First-principles data

HSE06 run on tetragonal PbTiO3 (P4mm), Ga on Pb's site, with the pure elements as reservoirs (remark: not checked against measurements) finished: E_form (EF at midgap) = -0.15 eV
r2SCAN run on amorphous In-Ga-Zn oxide (In:Ga:Zn = 10:1:1), O atom (bonded to 3 In and 1 Zn; 2.94 Å from the defect) at an O vacancy with one H 2.1 Å away (charge -1; as H on metal; the missing O was bonded to 3 In and 1 Zn; the metals nearest to the vacant site are In at 1.6 Å, In at 1.8 Å, Zn at 2.4 Å, In at 2.8 Å and In at 3.5 Å) (remark: not checked against measurements; a learned potential made the glass; it may ionize in a larger cell; metals trap two of the electrons, and in HSE06 such forms are almost never as stable as charge +1; without the cell's charged background, about 0.2 eV higher per unit of positive charge; with the core hole its sign may differ) finished: O 1s BE shift (initial state only) vs. mean O BE of the defect-free film = -0.10 eV, initial-state O 1s core-level binding energy shift relative to the same atom in the defect-free structure = 0.18 eV
r2SCAN run on a-InGaZnO (In:Ga:Zn = 5:1:6), O atom (bonded to 2 In and 1 Zn; to 2 In and 2 Zn without the defect; 2.73 Å from the defect) at an O vacancy holding one H (charge +1; as H on metal; the missing O was bonded to 3 In and 1 Zn; nearest metals Zn at 2.0 Å, In at 2.3 Å, In at 2.4 Å, In at 2.8 Å and In at 2.8 Å) (remark: such values missed their lab check; a learned potential made the glass) finished: ¹⁷O C_Q = 4.99 MHz, EFG asymmetry parameter η = 0.32
PBEsol ΔSCF on r2SCAN+rVV10 geometries run on ZnO(0001) (wurtzite, hydroxylated, 5.6 bridging OH/nm²), In atom (in C4H12InN2; bonded to 2 N, and to 2 O of the surface) of the adsorbed product of the step O-H* + In(NMe2)3 → O-In(NMe2)2* + HNMe2, coverage 0.92 × 10¹⁴ cm⁻² (remark: not checked against measurements; the slab has an unscreened polarization field; the product may have lower forms) finished: core-level In 3d5/2 binding-energy shift (relative to In bonded to 3 N in gaseous In(NMe2)3) = -3.00 eV
r2SCAN + harmonic transition-state theory run on vanadium monocarbide (Fm-3m), boron interstitial migration (remark: not checked against measurements; run without spin, though r2SCAN would give the crystal moments; most of the impurity would be trapped at vacancies, so a measured diffusivity would be lower) finished: common logarithm of the diffusion constant in m² s⁻¹ at 100 °C = -36.8, common logarithm of the diffusion constant in m² s⁻¹ at 400 °C = -23.2, common logarithm of the diffusion constant in m² s⁻¹ at 800 °C = -16.9, activation energy for diffusion from the Arrhenius slope at 400 °C = 2.25 eV, base-10 logarithm of the Arrhenius prefactor for diffusion in m²/s at 400 °C = -6.4
r2SCAN ΔSCF on r2SCAN+rVV10 geometries run on OH-terminated α-cristobalite SiO2(101) bearing 4.9 single Si–OH groups per square nanometer, surface O atom (bonded to Si, and to W of the adsorbate; 0.3 Å below the adsorbate-free surface's top heavy atom) beside the adsorbed product of the step O-WCl4* + H2S → O-WCl3(SH)* + HCl (earlier: WCl5 binds at O-H and loses Cl as HCl), coverage 0.61 × 10¹⁴ cm⁻² (remark: its lab check passed, but had no case like this; the product may have lower forms) finished: O 1s core-level binding energy (CLBE, from the surface's pre-adsorption vacuum level, aligned to one measured peak) = 538.39 eV, ΔBE(O 1s) vs. the substrate peak = 0.42 eV, initial-state contribution to the O 1s core-level shift relative to the substrate peak = 1.56 eV, O 1s final-state shift vs. the substrate line = -1.14 eV
r2SCAN+rVV10 run on otherwise H-covered GaN(0001), strained by +3.0% in its plane, reaction NH3(g) + CH3* → NH2* + CH4(g) (exchange with a surface group; the molecule's H atom bonds to the surface group's C atom, and the rest of the molecule stays on the surface) at a surface Ga atom, H on three top atoms in four, a neighbouring Ga bears H, 1.11 nm² cell finished: Bader charge on the reacting Ga atom in the transition state = 1.63 e, Bader charge on the reacting C atom in the transition state = -0.44 e, Bader charge on the reacting N atom in the transition state = -1.25 e, Bader charge on the reacting H atom in the transition state = 0.34 e
LAK ΔSCF on r2SCAN geometries run on amorphous oxide of In and Ga in the atomic ratio 1:5, O atom (of a hydroxyl; neighbours Ga at 1.98 Å (which has 6 O), In at 2.23 Å (7 O); H at 0.964 Å; 0.96 Å from the defect) at interstitial H (charge -1; as a hydroxyl; nearest metals Ga at 2.6 Å, In at 2.7 Å, Ga at 2.8 Å, Ga at 3.1 Å and Ga at 3.2 Å) (remark: a learned potential made the glass; metals trap two of the electrons, and in HSE06 such forms are almost never as stable as charge +1; includes a lasting rearrangement of the glass; without the cell's charged background, about 0.2 eV higher per unit of positive charge) finished: oxygen 1s core-level binding energy minus its mean value in the film without defects = 0.80 eV
HSE06 run on beta-silicon nitride, complex formed by a boron-on-silicon substitution and a silicon-on-nitrogen antisite, +1 charge state, spin-1/2, at the N site with 3 Si neighbors at an average distance of 1.73 Å, near-C1 symmetry finished: total spin population on the B atoms = 0.14 electrons, total spin population on the N atoms = 0.40 electrons, total spin population on the Si atoms = 0.46 electrons
HSE06 on r2SCAN geometries run on amorphous oxide of In and Ga in the atomic ratio 2:1, O atom (bonded to 2 In and 1 Ga; 3.64 Å from the defect) at interstitial H (charge +1; as a hydroxyl; nearest metals Ga at 2.3 Å, In at 2.4 Å, Ga at 2.6 Å, In at 3.0 Å and In at 3.4 Å) (remark: such values missed their lab check; a learned potential made the glass) finished: ¹⁷O C_Q = 5.52 MHz
r2SCAN ΔSCF on r2SCAN+rVV10 geometries run on bare Cu(111), surface Cu atom (bonded to H and 9 Cu, and to Si of the adsorbate; level with the adsorbate-free surface's top heavy atom; one of 2 alike) beside intact adsorbed SiH3(NMe2), coverage 1.14 per nm² (remark: its lab check passed, but had no case like this) finished: Cu 2p3/2 core-level binding energy relative to EF (calibrated against one experimental peak) = 933.37 eV, ΔBE(Cu 2p3/2) vs. the substrate peak = 0.57 eV, initial-state contribution to the Cu 2p3/2 core-level shift relative to the substrate peak = 0.77 eV, Cu 2p3/2 final-state shift vs. the substrate line = -0.20 eV
PBEsol run on polar orthorhombic (Pca21) ZrO2 with Ba on 6.25% of the cation sites and compensating vacancies on 3.12% of the O sites, clamped to the polar phase's (001) plane at -2% biaxial strain, in its own lowest orientation, one quasi-random Zr30Ba2O62 cell (remark: not checked against measurements) finished: relative energy (polar Pca2_1 film = 0) = -21.4 meV per formula unit
rev-vdW-DF2 run on AlI3 adsorbed on Al-terminated D023-ZrAl3(110) (remark: this method missed its lab check; some starts fell apart, so it may be short-lived) finished: adsorption energy E_ads (negative = bound) = -2.56 eV, E_form (ref. Al(s), HI(g), H2(g)) = -5.27 eV
B2GP-PLYP-D3(BJ)//ωB97X-D3(BJ) run on gas-phase dissociative electron attachment e⁻ + Sc(NH2)(OEt)2 → Sc(OEt)2⁻ + NH2 (remark: not checked against measurements) finished: thermodynamic threshold (T = 0 K) = 3.60 eV
PBEsol ΔSCF on r2SCAN geometries run on 4H-silicon carbide, complex formed by a gallium-on-silicon substitution and an oxygen-on-carbon substitution, 4H polytype, charge -1, on the C site with 4 Si at 1.89 Å and the Si site with 4 C at 1.89 to 1.90 Å, atom: O with 2 Si at 1.67 to 1.68 Å and 1 Ga at 2.25 Å, part of the defect (remark: such values missed their lab check) finished: O 1s XPS chemical shift vs. O on the C site (q = +2) = -3.00 eV
r2SCAN run on amorphous oxide of In and Zn in the atomic ratio 1:5, Zn atom (bonded to 4 O; 2.57 Å from the defect) at interstitial H (charge +1; as a hydroxyl; nearest metals Zn at 2.4 Å, Zn at 2.6 Å, Zn at 2.6 Å, Zn at 2.8 Å and Zn at 2.9 Å) (remark: such values missed their lab check; a learned potential made the glass; includes a lasting rearrangement of the glass) finished: ⁶⁷Zn quadrupolar coupling constant C_Q = -8.6 MHz, EFG asymmetry parameter η = 0.87